First-principles data

| Formula | Symmetry | System | Theory | Remark | Calculated band gap [eV] |
|---|---|---|---|---|---|
| YPtAu2 | I4/mmm | (100) surface, 4.1 Å film | DFT (r2SCAN) | - | 0.00 |
| tetragonal MgSc2Hf | P4/mmm | (110)-oriented surface, film thickness 6.8 Å | DFT (r2SCAN) | - | 0.00 |
| monoclinic Cu7Al3 | C2/m | (110)-oriented surface, film thickness 14.3 Å | DFT (PBEsol) | - | 0.00 |
| tetragonal Be4B | P4/nmm | (100)-oriented surface, film thickness 10.0 Å | DFT (PBEsol) | - | 0.00 |
| monoclinic Ba2ThAg2Se5 | C2/m | (100)-oriented surface, film thickness 19.0 Å | DFT (r2SCAN) | - | 1.34 |
| rhombohedral Tl2MnSnBr6 | R-3 | - | DD-r²SCANH | - | 3.15 |
| monoclinic In5GaP6 | Pm | - | DSH | - | 1.43 |
| orthorhombic CaScNi2Al4 | Amm2 | (010)-oriented surface, film thickness 10.0 Å | hybrid DFT (HSE06) | - | 0.00 |
| orthorhombic Sc2NiIn2Sn4 | Cmmm | (100)-oriented surface, film thickness 8.5 Å | DFT (r2SCAN) | - | 0.00 |
| trigonal Ni3Au2CuSn6 | P-3m1 | - | hybrid DFT (HSE06) | - | 0.00 |
| orthorhombic Y2Ni2Sn | Immm | (010)-oriented surface, film thickness 8.3 Å | HSE12 | - | 0.00 |
| EuVO4 | - | thin film exposing the (001) face, approximately 11 Å thick, with Se on the outermost O sites | DFT (PBEsol) | - | 0.00 |
| MgZrZn2 | - | thin film exposing the (110) face, approximately 12 Å thick, with Ag on the outermost Mg sites | hybrid DFT (HSE06) | - | 0.00 |
| monoclinic Y8IrZn2 | C2/m | (110)-oriented surface, film thickness 9.6 Å | DFT (r2SCAN) | - | 0.00 |
| tetragonal SmNi2Sb2 | P4/nmm | - | PBEsol+DMFT | not the ground state; 4f levels left out | 0.00 |
| RuCoCu | P-3m1 | - | hybrid DFT (HSE06) | - | 0.00 |
| triclinic La3CoC4 | P-1 | - | DFT (PBEsol) | - | 0.00 |
| AlGaN2 | P3m1 | (11-20) surface, 4.7 Å film | DFT (r2SCAN) | - | 1.97 |
| tetragonal NbW4 | I4/m | - | hybrid DFT (HSE06) | - | 0.00 |
| monoclinic BiSe2 | C2/m | 2D sheet, 2L | TASK | - | 1.84 |
| tetragonal Mn2ZnAl | P4/mmm | - | PBEsol+DMFT | - | 0.00 |
| CaY3 | - | thin film exposing the (0001) face, thickness ≈ 11 Å, indexed as {0001} in the underlying hexagonal cell, La substituted for the outermost Ca | hybrid DFT (HSE06) | - | 0.00 |
| orthorhombic MgSb2 | Cmce | - | SOGGA | - | 0.00 |
| tetragonal TaPtZn2 | P4mm | (110)-oriented surface, film thickness 6.0 Å | HSE03+SOC | - | 0.00 |